Compound  Space group  System  Functional  Remark  Result
gas-phase protonolysis TS for BCl2CH3 + HCl → BCl3 + CH4  -  on the singlet potential energy surface  ωB97X-D3(BJ)  -  H-C distance (forming bond) 1.40 Å; H-C Mayer bond order (forming bond) 0.31
elementary step Ni(CO)4* + O* → Ni(CO)3* + CO2* on Ni(111)  -  -  r2SCAN+rVV10//rev-vdW-DF2  this method puts whole depositions too far uphill  reaction energy (each species adsorbed separately) 0.09 eV
an O vacancy near the interface of amorphous La2O3 on amorphous SiO2  -  0.3 Å into the amorphous SiO2 from interface 1, total charge 0, reaction: the O vacancy + H2 → 2 H on its cations  HSE06  one path at one site in one model; may include a change elsewhere in the stack; not checked against measurements  energy of the initial state relative to the neutral site alone and H2 in the gas 0.49 eV; energy of the transition state relative to the neutral site alone and H2 in the gas 0.55 eV; energy of the final state relative to the neutral site alone and H2 in the gas -0.47 eV
TiB2  P6/mmm  N migration by the interstitial mechanism, at the highest saddle for diffusion in three dimensions, N next to 2 B  r2SCAN  rough, from a coarse k-mesh  relaxation volume 12.2 Å³
rhombohedral lithium tantalate  R3c  LiNbO3 prototype, isotropic in-plane tensile strain in (11-20), out-of-plane dimension relaxed  r2SCAN  past the first instability in r2SCAN  volume change (at 8% biaxial strain) 12.2 %; volume change (at 10% biaxial strain) 15.6 %; volume change (at 12% biaxial strain) 18.4 %; volume change (at 14% biaxial strain) 20.8 %; volume change (at 15.2% biaxial strain) 22.6 %; volume change (at 16% biaxial strain) 23.6 %
Rh  Fm-3m  Ti-Ti pair (Ti on Rh's site), 108-site supercell, 2.89 Å apart, on lattice sites 2.69 Å apart, sharing 4 host neighbours  RPBE on rescaled r2SCAN geometries  the same calculation in r2SCAN missed its lab check on indium's pairs in Cu and Ag; the interaction reaches far, so further shells and periodic images may matter  binding energy (positive if they attract) -0.350 eV
polar orthorhombic hafnium dioxide  Pca21  pair made of Mg substituting for Hf and Zr substituting for Hf, lowest-energy structure taken separately for each charge  DD-r2SCAN  not checked against measurements  relaxation volume (charge -2, Fermi level at the valence band top) 3.0 Å³; relaxation volume (charge -2, Fermi level at the conduction band bottom) -0.6 Å³; slope of the formation energy with tensile biaxial strain in the (001) plane (charge -2, Fermi level at the valence band top) -35 meV/%; slope of the formation energy with tensile strain under uniaxial stress along [100] (charge -2, Fermi level at the valence band top) 26 meV/%
HfSiO4  I41/amd  Si on Hf's site next to interstitial H, charge +2, spin 1/2, about C1 symmetry, nucleus: Si with 4 O at 1.58 to 1.67 Å, 1.67 Å from the atom with the most spin  r2SCAN on HSE06 geometries  the isotropic part lacks core polarization  isotropic ²⁹Si hyperfine coupling a 27.4 MHz; axial ²⁹Si hyperfine coupling b (A∥ = a + 2b) -0.47 MHz
luzonite Ga3AlAs4  P-43m  Sb on Al's site, an ordered alloy  HSE06  -  emission width at 300 K (hole capture at charge +1) 0.25 eV
bare amorphous Al2O3  -  etch step COF2(g) → COF (on 1 Al and 1 O) + F (on 1 Al), with the surface's O-Al parted (COF2 breaking its C-F bond), 1.11 nm² cell  r2SCAN+rVV10  one patch of a glass that a learned potential made; the saddle covers only a later part of the step; so low a frequency is only rough  lower bound on the transition state's imaginary frequency 124 cm-1
triclinic ordered GeSe0.25S0.75  P-1  B substituting for Se, ordered alloy  HSE06  this charge state isn't settled  distance from the B atom to its nearest neighbour, S (charge +1) 1.83 Å; displacement of the B atom from the lattice site (charge +1) 2.14 Å; distance from the B atom to its nearest neighbour, Ge (charge -3) 2.10 Å; displacement of the B atom from the lattice site (charge -3) 0.19 Å
slab model of the orthorhombic Pca21 Hf0.5Zr0.5O2 (011) surface (free-standing, 8 cation layers)  -  spontaneous polarization along c, Hf and Zr on alternating atomic planes, substitutional NH on O sites at 1 per 37 Å² of each surface  r2SCAN+rVV10  not checked against measurements; it may have no barrier to the lower form; only metastable  mean cation Bader charge in cation layer 1 (counted from the polarization's positive face) 2.55 e; mean cation Bader charge in cation layer 2 (counted from the polarization's positive face) 2.64 e; mean cation Bader charge in cation layer 3 (counted from the polarization's positive face) 2.66 e; mean cation Bader charge in cation layer 4 (counted from the polarization's positive face) 2.66 e; mean cation Bader charge in cation layer 5 (counted from the polarization's positive face) 2.66 e; mean cation Bader charge in cation layer 6 (counted from the polarization's positive face) 2.65 e
SiH2Cl2 on clean diamond(100) with an (2×1) reconstruction of unbuckled dimers  -  not dissociated, surface concentration 0.99E14 cm-2  r2SCAN+rVV10  a lower magnetic state wasn't used; at best metastable, as a reacted form is lower in r2SCAN+rVV10  shortest nonbonded distance from adsorbate Cl to surface C 3.37 Å; largest change in Si-Cl bond length on adsorption 0.005 Å; largest change in Si-H bond length on adsorption -0.002 Å
amorphous In-Zn oxide (In:Zn = 5:1)  -  In atom (bonded to 5 O; 2.44 Å from the defect) at interstitial H (charge +1; as a hydroxyl; nearest metals In at 2.4 Å, In at 2.6 Å, Zn at 2.8 Å, In at 2.8 Å and In at 2.8 Å)  r2SCAN  such values missed their lab check, which had only other elements; a learned potential made the glass  quadrupole coupling C_Q of ¹¹⁵In 199 MHz; field-gradient asymmetry η 0.31
alpha-quartz SiO2  P3221  Zr on Si's site next to interstitial Li, net spin 1 μB at charge 0 and 0 μB at charge -1  r2SCAN  one vibration describes it poorly; from an extrapolated curve; such values missed their lab check  Huang Rhys factor (charge -1, from the geometry of charge 0) 57
Mo((CH3)3CN)2(N(CH3)2)2 adsorbed on Mo(321) precovered with 5.4 Si per nm²  -  1.67 nm² cell  rev-vdW-DF2  this method missed its lab check on clean surfaces  adsorption energy (negative if bound) -2.89 eV
a-GaZnO (Ga:Zn = 5:1)  -  Ga atom (neighbours O at 1.83, 1.85, 1.86 and 1.89 Å; nearest metal Zn at 3.12 Å; 2.65 Å from the defect) at interstitial H (charge 0; as unbonded H; nearest metals Zn at 2.4 Å, Ga at 2.6 Å, Ga at 2.7 Å, Ga at 2.7 Å and Ga at 2.8 Å)  HSE06 on r2SCAN geometries  a learned potential made the glass; this form is never the stable one in HSE06  net s spin on the atom (in its PAW sphere) -0.002 electrons; net p spin on the atom (in its PAW sphere) -0.003 electrons; net d spin on the atom (in its PAW sphere) -0.001 electrons
dimerized Ge(100) (2×1) fully covered by OH/H pairs, one per dimer, with the OH groups in line along one side of the row  -  F atom (in F2N; bonded to N; one of 2 alike) of reacted NF3 (split into F2N (on Ge) and F (on Ge)), surface coverage 0.78 nm⁻²  PBEsol ΔSCF on r2SCAN+rVV10 geometries  not checked against measurements; other products may be lower; less sure, as electrons probably drifted into a level that the hole pulls down  core-level F 1s binding-energy shift (relative to F bonded to N in gaseous NF3) -3.99 eV
cubic tungsten  Pm-3n  Br bound to a monovacancy, energetically most favorable W site  RPBE on rescaled r2SCAN geometries  not checked against measurements  log10 of the vacancies per host atom needed to trap half of the Br (100 °C) -101.2; log10 of the vacancies per host atom needed to trap half of the Br (400 °C) -56.4; log10 of the vacancies per host atom needed to trap half of the Br (800 °C) -35.7
hydrogenated a-SiCN containing 21 atom % H (Si46N32C26H28 supercell)  -  reaction Si-H + HCl → Si-Cl + H2 of one molecule with one Si-H bond, at one 1.49 Å bond picked for a low transition state, with the attacked Si bonded to 1 H and 3 C, and the leaving H to 1 Si, with the molecule beside it, before it reacts  r2SCAN+rVV10  the glass is a bond-switching model  distance from the attacked Si to the leaving H 1.49 Å; distance from the attacked Si to the molecule's Cl 3.90 Å; distance from the molecule's Cl to the transferred H 1.33 Å; distance from the leaving H to the transferred H 1.24 Å
SrTiO3 in the amorphous state  -  reaction Ti-O + HCl → Ti-Cl + H-O of one molecule with one Ti-O bond, for one 1.8 Å Ti–O bond chosen for a low-energy transition state, attacked Ti bonded to 5 O, leaving O bonded to 2 Ti and 1 Sr at 95° and 143° to that bond  r2SCAN+rVV10  this method missed its lab check on reaction energies; a learned potential made the glass; other bonds change too; the search is unsure in glasses with a metal; the molecule falls apart with no barrier; the attacked bond doesn't fully break  reaction energy (from the free gas and the empty glass, negative if favourable) -1.37 eV
cubic ZnS (F-43m) doped with Cl on 1.56% of the S sites (4.0×10²⁰ cm⁻³)  -  periodic neutral impurities, r2SCAN lattice of the undoped host, spin-orbit coupling neglected  TASK on r2SCAN geometries  not checked against measurements  Fermi level above the conduction band edge (undoped host with as many electrons in jellium) 0.641 eV
H3O⁺-assisted cleavage of the Si–N bond of Si(NH2)(OH)2-N(SiH3)2 (a Si3N4 model cluster) by H3PO4 in water  -  explicit solvation by 3 extra waters, 1 molar etchant in preassociated form, associative channel  r2SCAN-D4/SMD//B3LYP-D4  this method missed its lab check; probably overstates the barrier, as another protonated group would leave first; ωB97M-V's Si-N barriers are far below those from measured etch rates  Gibbs energy barrier at 25 °C (largest rise from the reactants or any minimum reached first) 32.7 kJ/mol; log10 of the Eyring rate per bond in s⁻¹ (25 °C, 1 mol/L of preassociated etchant) 7.1
amorphous multicomponent oxide with In, Ga and Zn cations in a mole ratio of 1:4:1  -  Zn atom (bonded to 4 O; 2.09 Å from the defect) at an O vacancy (charge +2; the missing O was bonded to 2 Ga and 1 Zn; nearest metals Ga at 1.9 Å, Zn at 2.1 Å, Ga at 2.6 Å, Ga at 3.4 Å and Ga at 3.4 Å)  r2SCAN  such values missed their lab check; a learned potential made the glass; includes a lasting rearrangement of the glass  quadrupole coupling C_Q of ⁶⁷Zn -25.6 MHz; field-gradient asymmetry η 0.68